Computed values

crystal & space group & system & theory & result \\
\hline
(201) orthorhombic MnAlGe surface & #44 & - & r2SCAN meta-GGA & E_surf 1.0 J/m2 \\
trigonal YSc2N3 & #164 & - & HSE06 hybrid DFT & calculated VBM–CBM gap 0.9 eV \\
RhSbSe & Pbca & - & r2SCAN meta-GGA & bulk elastic modulus 122 GPa \\
CuGe2P3 & Cc & temperature: 600, bands: hse06, carriers: electrons, doping: 19 & r2SCAN's bands fitted to HSE06's (with spin-orbit coupling) & bandgap of the input band structure (HSE06 with SOC) 0.64 eV \\